First-principles data

1. normal-density amorphous SiO₂ generated by bond switching, reaction Si-O + NH3 → Si-NH2 + H-O of one molecule with one Si-O bond, at the bond giving the lowest saddle point located: r2SCAN on r2SCAN+rVV10 geometries (remark: barely checked against measurements; the glass is a bond-switching model; probably about 0.2 eV too low, to judge by coupled cluster on molecules) barrier to reaction from the molecule's energetically most favourable state beside the bond 1.05 eV